| Formula | Symmetry | Case | Theory | Remark | Average electron effective mass [m_0] |
|---|---|---|---|---|---|
| Mg4SnSe5 | R-3m | +3.38% shear strain between [0001] and [11-20] | PBEsol | doubtful | 0.27 |
| cubic CoPTe | P213 | - | HSE06 | - | 1.47 |
| tetragonal CsMg4N2As | P4/mmm | - | PBEsol | - | 0.11 |
| rhombohedral Pt3PdS8 | R-3m | - | rev-vdW-DF2 | - | 0.34 |
| monoclinic C7H4BrNSe | P21 | - | r2SCAN+D3(BJ) | - | 2.08 |
| cubic KSbF6 | Fm-3m | +0.5% [001] uniaxial strain | LDA | - | 0.91 |
| rhombohedral Na2HgMnCl6 | R3 | - | vdW-DF-cx | doubtful | 0.51 |
| C14H4S12 | P-1 | -3% biaxial strain in the (001) plane | LDA | doubtful: the result may have an error that comes from the set-up or the analysis | 2.74 |
| rhombohedral Ca2NCl | R-3m | +3% shear, axes [1-100] and [11-20] | PBEsol | doubtful | 0.56 |
| Rb2TeSeS4 | P1 | - | r2SCAN+D3(BJ)-ATM | - | 0.84 |
| GeSc4STe6 | P-3m1 | - | r2SCAN+rVV10 | doubtful: the gap is so narrow that the bands may be inverted | 0.80 |
| Mg2SnO4 | P-3m1 | - | BLYP | - | 0.33 |
| monoclinic Ag3LaGa2O6 | C2/m | ε = +2% along [100], all other strain components zero | PBEsol | - | 0.39 |
| monoclinic C2H8FN4O4P | Cc | -0.8% [001] uniaxial strain | HSE06+D3 | - | 3.17 |
| monoclinic Be2Ge2P3As | C2 | - | LDA | - | 0.32 |
| MgZn4SSe4 | I-4m2 | on the lattice of CdZn4SSe4 | GAM | - | 0.13 |
| Cd4GeSiO8 | P2/m | +0.8% biaxial strain in the (010) plane | rev-vdW-DF2 | - | 0.14 |
| rhombohedral Ba2TlNbO6 | R-3 | ε = +1.6% along [0001], all other strain components zero | HSE06 | - | 0.34 |
| Ba2TiSnO6 | P4/mmm | - | WC | - | 0.39 |
| monoclinic W3Se3S2Te | Cm | +6.75% shear, axes [100] and [010] | vdW-DF3-opt1 | - | 0.61 |
| monoclinic Mg2HgZnSe3S | Cm | - | r²SCAN | - | 0.17 |
| Tl4CdHgSi2Se8 | P-42m | on the lattice of Tl4CdHgSi2Te8 | PBEsol | - | 0.42 |
| tetragonal Sc5AgSe8 | I-4 | - | BEEF-vdW | - | 1.00 |
| tetragonal CaAl2S4 | I422 | +0.8% [100] uniaxial strain | HSEsol | - | 0.45 |